Computed values

r2SCAN meta-GGA predicts that tetragonal GdBi2O4F (P4/mmm) has a mass density of 8.69 g/cc and an E_coh per atom of 4.91 eV atom⁻¹.
r2SCAN+U predicts that monoclinic Mn2O3(OH) (Pm) has a mass density of 4.62 g/cc and an energy relative to the most stable decomposition products of 3 meV per atom.
r2SCAN meta-GGA gives Ho2MgO4 (Fd-3m) (remark: 4f levels left out) a calculated VBM–CBM gap of 4.48 eV.
HSE06 hybrid DFT predicts that rhombohedral MgB2N2 (R-3m) has a calculated minimum direct band gap of 5.46 eV, a mass density of 3.44 g/cc and an energy relative to the most stable decomposition products of 436 meV per atom.
r2SCAN meta-GGA gives Pd4Pt3Cu4 (Immm) a formation enthalpy of -0.09 eV atom⁻¹.
r2SCAN meta-GGA gives orthorhombic Li2CuNbO4 (Cmcm) (no spin) a formation enthalpy of -2.18 eV atom⁻¹.
HSEsol predicts that Cs3Ag2SnAs3 (P-62m) has a formation enthalpy of -0.36 eV atom⁻¹.
r2SCAN meta-GGA gives orthorhombic VMn2B3 (Cmcm) a formation enthalpy of -0.56 eV atom⁻¹.
a learned potential, harmonic, on a structure that the potential relaxed and DFT didn't gives tetragonal BeFeF4 (I41/amd) a lowest zone-center optical phonon frequency (MLIP, imaginary shown as negative) of 76 cm-1, a maximum phonon frequency at Γ from a machine-learned interatomic potential (no NAC) of 881 cm-1, a lowest vibrational wavenumber among modes that double the unit cell (machine-learned force field, negative when imaginary) of 82 cm-1, a largest imaginary phonon frequency from a machine-learning potential (given as negative, 0 if none) of 0 cm-1, a highest phonon frequency from a machine-learned interatomic potential of 980 cm-1 and a ⟨ωph⟩ (ML potential) of 363 cm-1.
r2SCAN meta-GGA predicts that monoclinic YFe3CoB4 (P21/m) has a total magnetic moment per atom of 0.28 Bohr magnetons per atom.
r2SCAN meta-GGA predicts that Er2CdGe2 (P4/mbm) has a formation enthalpy of -0.80 eV atom⁻¹.
r2SCAN meta-GGA predicts that orthorhombic LaCu4Al4 (Cmcm) (no spin) has a formation enthalpy of -0.30 eV atom⁻¹.
DFT (PBE) predicts that orthorhombic Zr4TiPb3 (Cmcm) has a V/N of 23.3 A^3/atom.
r2SCAN meta-GGA predicts that tetragonal MgFe4As2 (P42/mnm) has a maximum local magnetic moment of 2.83 μB, a magnetic polarization J of 1.24 T, a spin polarization ratio at the Fermi energy (absolute value) of 45 % and a ferromagnetic stabilization energy relative to the lowest competing magnetic order of 28.3 meV per magnetic atom.
r2SCAN meta-GGA predicts that MnCrO4 (P21/c) (remark: the magnetic order is undecided) has a maximum local magnetic moment of 2.43 μB, a magnetic polarization J of 0.00 T and a ferromagnetic stabilization energy relative to the lowest competing magnetic order of -1 meV per magnetic atom. Measurements on Mn0.5Cr0.5O2 (alloy, orthorhombically distorted rutile, CaCl2 type, Pnnm) find a saturation moment per atom of 0.107 μB.
DFT (PBE) predicts that cubic TlBr (thallium(I) bromide) (F-43m) has a mass density of 4.47 g/cc, an energy relative to the most stable decomposition products of 70 meV per atom and an E_coh per atom of 2.50 eV atom⁻¹. In experiments on TlBr (Pm-3m), the density is 7.6 g/cm³ and the cohesive energy is 2.4 eV per atom.
r2SCAN+rVV10 predicts that rhombohedral IrO(OH) (R3m) has a V/N of 9.4 A^3/atom.
r2SCAN meta-GGA predicts that tetragonal SrIr4B4 (P42/n) has a formation enthalpy of -0.53 eV atom⁻¹.
r2SCAN+D4 gives PtGaI5Cl2 (P-1) a V/N of 35.2 A^3/atom.
r2SCAN meta-GGA predicts that hexagonal TiW2C3 (P63/mmc) has a total magnetic moment per atom of 0.00 Bohr magnetons per atom.
r2SCAN meta-GGA predicts that rhombohedral Rb5Te2Br (R3m) has a mass density of 3.23 g/cc, an energy relative to the most stable decomposition products of 37 meV per atom and an E_coh per atom of 2.57 eV atom⁻¹.
r2SCAN meta-GGA predicts that HgHfF6 (P-6) has a mass density of 7.88 g/cc and an E_coh per atom of 4.63 eV atom⁻¹.
r2SCAN with spin-orbit coupling in second variation gives trigonal NaMnWCl6 (P312) a magnetocrystalline anisotropy constant K (r2SCAN) of 0.71 MJ/m³, a magnetocrystalline anisotropy energy per magnetic atom (r2SCAN) of 0.489 meV and an orbital magnetic moment of the most magnetic atom (r2SCAN) of 0.001 μB.
DFT (PBE) predicts that tetragonal ZrGeSb (P4/nmm) has a total magnetic moment per atom of 0.00 Bohr magnetons per atom.